{"formula": "tetragonal (P42/nmc) Hf0.5Zr0.5O2 with Y on 6.25% of the cation sites, Ce on 3.12% of the cation sites and compensating vacancies on 1.56% of the O sites", "case": "stress-free, one quasi-random Zr15Hf14Y2CeO63 cell", "xc": "r2SCAN+rVV10", "average Bader charge of Y [e]": 2.26, "average Bader charge of Hf [e]": 2.73, "average Bader charge of Zr [e]": 2.70, "average Bader charge of Ce [e]": 2.42, "average Bader charge of O [e]": -1.36}
{"formula": "antipolar orthorhombic (Pbca) Hf0.5Zr0.5O2 with Y on 6.25% of the cation sites and compensating vacancies on 1.56% of the O sites", "case": "clamped to the polar phase's (001) plane at 0% biaxial strain, in its own lowest orientation, one quasi-random Hf15Zr15Y2O63 cell", "xc": "r2SCAN+rVV10", "average Bader charge of Y [e]": 2.24, "average Bader charge of Hf [e]": 2.73, "average Bader charge of Zr [e]": 2.69, "average Bader charge of O [e]": -1.36}
{"formula": "tetragonal Hf0.5Zr0.5O2 (P42/nmc) whose cation sites are 12.5% Y and 6.25% Ge and whose O sites are 3.12% vacant for charge compensation", "case": "relaxed lattice parameters and positions (zero stress), one Hf13Zr13Y4Ge2O62 SQS, no configurational averaging", "xc": "r2SCAN+rVV10", "average Bader charge of Y [e]": 2.26, "average Bader charge of Hf [e]": 2.73, "average Bader charge of Zr [e]": 2.69, "average Bader charge of Ge [e]": 2.49, "average Bader charge of O [e]": -1.36}
{"formula": "antipolar orthorhombic (Pbca) Hf0.5Zr0.5O2 with Y on 6.25% of the cation sites, Gd on 6.25% of the cation sites and compensating vacancies on 3.12% of the O sites", "case": "stress-free, one quasi-random Hf14Zr14Y2Gd2O62 cell", "xc": "r2SCAN+rVV10", "average Bader charge of Y [e]": 2.25, "average Bader charge of Hf [e]": 2.72, "average Bader charge of Zr [e]": 2.68, "average Bader charge of Gd [e]": 2.20, "average Bader charge of O [e]": -1.36}